DFT results

Q: What does r²SCAN give for the (11-20) surface of AuCuSnBi in P3m1 (4.4 Å film)?
A: The mean nearest-neighbour distance is 2.588 Å, the separation of the film's two opposite outermost atomic planes is 2.678 Å and the shortest nearest-neighbor distance is 2.549 Å.

Q: What does GGA-PBE give for the (11-20) surface of FePd in R-3m, #166 (8.2 Å film)?
A: The mean nearest-neighbour distance is 2.560 Å, the separation of the film's two opposite outermost atomic planes is 6.835 Å and the shortest nearest-neighbor distance is 2.434 Å.

Q: What does GGA-PBE give for the (110) surface of LiPdGa₂ in Fm-3m, #225 (4.4 Å film)?
A: The mean nearest-neighbour distance is 2.673 Å, the separation of the film's two opposite outermost atomic planes is 3.364 Å and the shortest nearest-neighbor distance is 2.623 Å.

Task: estimate the GGA-PBEsol result for the (001) surface of bcc Fe in Im-3m (9.8 Å film).
Answer: mean nearest-neighbour distance 2.402 Å, separation of the film's two opposite outermost atomic planes 8.347 Å and shortest nearest-neighbor distance 2.398 Å

Task: estimate the GGA-PBEsol result for a (010) film of TiGeSi (about 9 Å thick (on the ordered crystal's own axes), with Pd for the outermost Ge).
Answer: mean nearest-neighbour distance 2.537 Å, vertical height h between the lowest and highest atoms 6.741 Å and minimum distance d_min from a substitution site to any atom in the rest of the slab 2.621 Å

Q: What does GGA-PBE give for the (0001) surface of TaW₃ in R-3m, #166 (3.7 Å film)?
A: The mean nearest-neighbour distance is 2.520 Å, the separation of the film's two opposite outermost atomic planes is 2.491 Å and the shortest nearest-neighbor distance is 2.371 Å.

Task: estimate the GGA-PBE result for the (11-20) surface of ZrNb3C4 in R-3m (6.4 Å film).
Answer: mean nearest-neighbour distance 2.129 Å, separation of the film's two opposite outermost atomic planes 4.798 Å and shortest nearest-neighbor distance 2.068 Å

Task: estimate the GGA-PBEsol result for the (100) surface of PtNiGe2 in Pmn21 (3.6 Å film).
Answer: mean nearest-neighbour distance 2.461 Å, separation of the film's two opposite outermost atomic planes 2.785 Å and shortest nearest-neighbor distance 2.461 Å